First-principles data

| Compound | System | Method | Average two-dimensional elastic modulus E$_{2D}$ [N/m] |
|---|---|---|---|
| MgCl2 | sheet | DFT (PBEsol) | 31.80 |
| AlBN$_{2}$ | ultrathin sheet | PBE+D3(BJ) | 149.9 |